DFT results

La2PtCuSn4(113) surface (Amm2), top layer half a plane of Cu, then Sn | r2SCAN | work function: 3.79 eV
V6ZnAl5(011) surface (Immm), top layer Zn, then V and, on the other side, top layer V, then Al and V | r2SCAN | mean surface energy: 2.21 J/m² | mean tensile surface stress averaged over directions: 0.8 N/m